r2SCAN gives an In atom (bonded to 5 O; 4.00 Å from the defect) at interstitial H (charge -1; as H on metal; nearest metals In at 1.8 Å, Zn at 2.0 Å, Zn at 2.5 Å, Ga at 3.2 Å and Zn at 3.2 Å) in a-InGaZnO4 obtained at a quenching rate of 270 K ps⁻¹ (remark: such values missed their lab check, which had only other elements; a learned potential made the glass; usually not the lowest form at this charge; includes a lasting rearrangement of the glass) a C_Q(¹¹⁵In) of 353 MHz and a η_Q of 0.17. HSE06 on r²SCAN geometries gives an In atom (bonded to 6 O; 3.88 Å from the defect) at interstitial H (charge -1; as H on metal; nearest metals In at 1.9 Å, In at 2.0 Å, In at 2.2 Å, In at 3.2 Å and Zn at 3.3 Å) in amorphous In-Zn oxide (In:Zn = 5:1) (remark: such values missed their lab check, which had only other elements; a learned potential made the glass; usually not the lowest form at this charge) a C_Q(¹¹⁵In) of 156 MHz. r2SCAN gives an In atom (bonded to 4 O; to 5 O without the defect; 2.36 Å from the defect) at an O vacancy holding one H (charge +1; as H on metal; the missing O was bonded to 4 In; nearest metals In at 2.2 Å, In at 2.2 Å, In at 2.4 Å, In at 2.6 Å and In at 3.6 Å) in amorphous form of In2O3 (remark: such values missed their lab check, which had only other elements; a learned potential made the glass; includes a lasting rearrangement of the glass; the sign means little, as η is near 1) a C_Q(¹¹⁵In) of 229 MHz and a η_Q of 0.93. LAK on r²SCAN geometries predicts that an In atom (bonded to 5 O; 3.69 Å from the defect) at an O vacancy (charge +2; the missing O was bonded to 2 In and 2 Ga; nearest metals In at 2.2 Å, Ga at 2.4 Å, In at 2.5 Å, Ga at 2.6 Å and Ga at 3.4 Å) in indium gallium oxide (amorphous, 3 In per 1 Ga) (remark: such values missed their lab check, which had only other elements; a learned potential made the glass; includes a lasting rearrangement of the glass; the sign means little, as η is near 1) has a C_Q(¹¹⁵In) of 182 MHz. r2SCAN gives an In atom (bonded to 5 O; to 6 O without the defect; 2.49 Å from the defect) at an O vacancy holding one H (charge +1; as H on metal; the missing O was bonded to 3 In and 1 Zn; nearest metals In at 1.9 Å, In at 2.5 Å, In at 2.5 Å, Zn at 2.6 Å and In at 3.3 Å) in a-InGaZnO (In:Ga:Zn = 5:1:3) (remark: such values missed their lab check, which had only other elements; a learned potential made the glass; includes a lasting rearrangement of the glass) a C_Q(¹¹⁵In) of 227 MHz and a η_Q of 0.63. LAK on r²SCAN geometries gives an In atom (with a share of the trapped electrons; neighbours O at 2.13, 2.16, 2.17 and 2.39 Å; nearest metal Zn at 2.88 Å; 1.91 Å from the defect) at an O vacancy (charge 0; the missing O was bonded to 2 In and 2 Zn; nearest metals Zn at 1.6 Å, In at 1.9 Å, In at 2.2 Å, Zn at 2.4 Å and In at 3.5 Å) in a-InGaZnO (In:Ga:Zn = 2:1:1) (remark: such values missed their lab check, which had only other elements; a learned potential made the glass) a C_Q(¹¹⁵In) of 280 MHz and a η_Q of 0.27.